DFT results

the Si$_{2}$Cl$_{6}$* → SiCl$_{2}$SiCl$_{3}$* + Cl* step on Si-terminated NbSi$_{2}$(10$\bar{1}$2) at a N(CH$_{3}$)$_{2}$ precoverage of 3.3 nm⁻² (1.53 nm² cell) was studied in rev-vdW-DF2 (remark: this method missed its lab check on clean surfaces' barriers; the layer rearranges into a higher form than its reference, and a lower one may exist; the search may have missed a lower arrangement of the layer; getting through the layer probably has a higher barrier), where its apparent activation energy relative to the gas-phase reactant equals -0.54 eV.

Within DD-PBE0 on HSE06 geometries, interstitial Co in alpha-Al2O3 (space group R-3c) (charge +1, spin 1, about S6 symmetry, nucleus: Al with 6 O at 1.83 to 2.03 Å, 2.81 Å from the atom with the most spin, mean of 6 alike) is found to have an aluminum-27 nuclear quadrupole coupling eQV_zz/h of 2.02 MHz and an atomic spin population (Voronoi partitioning) of -0.002 electrons.

Within DD-RSH-CAM, a substitutional phosphorus impurity at the sulfur site (P$_{\mathrm{S}}$) in Zn$_{4}$SeS$_{3}$ (space group P$\bar{4}$3m) (an ordered alloy) (remark: not converged with the cell's size; a charge may not be stable; this method missed its lab check) is found to have a (+2/+1) CTL above the VBM of 0.29 eV and a (+2/+1) CTL below the CBM of 3.42 eV.

Within LAK on r2SCAN geometries, a Ga atom (bonded to 4 O at 1.83 to 1.86 Å) (the highest in coupling of 3 such) in amorphous oxide with a metal composition of In:Ga:Zn = 2:3:1 (defect-free, quenched sample 7) (remark: such values missed their lab check; a learned potential made the glass; the sign means little, as η is near 1) is found to have a gallium-71 quadrupolar coupling C_Q of 15.2 MHz.